Simulation summary

- Th2Se5 (Pbcn): r²SCAN calculated minimum direct band gap 1.04 eV
- Na$_{2}$Be$_{4}$O$_{5}$ (Cm, #8): r²SCAN total (electronic + ionic) dielectric constant 7.6